Calculated properties

InAl4Sb5 [Imm2], -1.5% biaxial strain in the (001) plane / HSE06 / calculated band gap 1.50 eV
Na2PtSe2 [Cmc21] / RS-DDH / calculated band gap 1.94 eV
MgGeP2 [I-42d], +2.25% shear strain between [100] and [001] / MS1 / calculated band gap 1.95 eV; vs expt.: unstrained MgGeP2 (sphalerite, F-43m): band gap = 2.0 eV
GaIn3N7Sc3 [R3m, no. 160] / LDA / calculated band gap 0.46 eV
AlGa4In2P7 [Imm2, no. 44], -1% axial strain in the [100] direction / HISS / calculated band gap 2.40 eV
AsB4P2Sb [Pmm2, no. 25] / HSE06@PBE / calculated band gap 1.31 eV
Hg2Mg2S3Se [R3m, no. 160] / r2SCAN+SOC / calculated band gap 0.55 eV
stannite Cu2ZnSiTe4 [I-42m] / B3PW91 / calculated band gap 1.42 eV; vs expt.: band gap = 1.47 eV (tetragonal)
AsCa4NTe [Cmcm, no. 63] / HSE06 / calculated band gap 1.52 eV
Ca2MgNSb [P4/mmm, no. 123] / N12-SX / calculated band gap 0.00 eV
AsIn3S4Zn [P1, no. 1] / HSE06 / calculated band gap 2.16 eV
Ag2B2S3Se [P1, no. 1] / HSE06 (remark: doubtful: it relaxed to a cell whose proportions differ from the given one's by over 8%) / calculated band gap 2.78 eV
AlBa [Imma, no. 74] / SCAN / calculated band gap 0.00 eV
AsGa3P2 [P3m1, no. 156] / r2SCAN0 / calculated band gap 2.96 eV
O2Sc [P-1, no. 2] / MN12-L / calculated band gap 0.00 eV
Ag2Al2SSe3 [C2, no. 5], +2.4% axial strain in the [100] direction / HSE12 / calculated band gap 2.80 eV